Simulation summary

Mn2FePt [I-4m2] by r2SCAN → imaginary dielectric function ε_2 (interband only) at 0.5 eV 16, imaginary dielectric function ε_2 (interband only) at 0.75 eV 25, imaginary dielectric function ε_2 (interband only) at 1 eV 30, imaginary dielectric function ε_2 (interband only) at 1.25 eV 27, imaginary dielectric function ε_2 (interband only) at 1.5 eV 23, imaginary dielectric function ε_2 (interband only) at 2 eV 23
Al3MgZn [P2_1/m] by r2SCAN → imaginary dielectric function ε_2 (interband only) at 0.5 eV 181, imaginary dielectric function ε_2 (interband only) at 0.75 eV 119, imaginary dielectric function ε_2 (interband only) at 1 eV 82, imaginary dielectric function ε_2 (interband only) at 1.25 eV 65, imaginary dielectric function ε_2 (interband only) at 1.5 eV 52, imaginary dielectric function ε_2 (interband only) at 2 eV 29